Calculations on tetragonal PtRhRu₂ (space group P4mm) with PBEsol yield a heat of formation of 0.00 eV per atom.

With r2SCAN+SOC, we obtain for an atomically thin sheet of monoclinic SbSnTe₃ (space group P2₁/m) (layer count 1) (remark: doubtful: it includes the strain energy of another functional's geometry) a heat of formation of -0.13 eV per atom.

With r2SCAN+SOC, we obtain for tetragonal Br₂CsF₂Rb (space group I4mm) (remark: doubtful: it includes the strain energy of another functional's geometry) a heat of formation of -2.01 eV per atom.

Calculations on MnBeTe2 (space group Cm) with r2SCAN (remark: not the ground state) yield a heat of formation of -0.48 eV per atom.